Calculated properties

BN (F-43m), H_N, charge-neutral defect, H displaced from the lattice site after relaxation; DFT-r2SCAN; shortest H–B distance among the neighbors of H and of its initial site: 1.11 Å; radial force constant for the shortest H–B contact (counting B atoms neighbouring H or its unrelaxed site): 29.8 eV/Å²; hydrogen–boron separation (2nd–4th closest B atoms neighbouring H or its initial position): 1.97 Å; H–B bond-stretching force constant (2nd to 4th closest B atoms among the neighbours of H and of its original site): 1.1 eV/Å²